Computed values

NiCuZnGe in P-3m1
functional: a learned potential, on a structure that the potential relaxed and DFT didn't
volume by a learned potential, on a structure that it relaxed and DFT didn't: 13.16 Å³ per atom
formation energy by a learned potential, on a structure that it relaxed and DFT didn't: -0.153 eV per atom
energy above rivals by a learned potential, on a structure that it relaxed and DFT didn't: 71 meV per atom

Li₄Ca(O₂)₃ in P6̄c2, No. 188
functional: r2SCAN+rVV10
formation energy: -1.63 eV/atom

GdIn3O6 in Ia-3
functional: r²SCAN
remark: the magnetic order is undecided
largest atomic moment: 6.85 μB
magnetisation: 0.59 T
lead of parallel spins over the best other order: 0.0 meV per magnetic atom

Hf₉Ti₂Sn₅O₃₂ in P2, No. 3
functional: MPB, on r2SCAN with the gap of HSE06
shortest wavelength at which a waveguide's dispersion is anomalous: 566 nm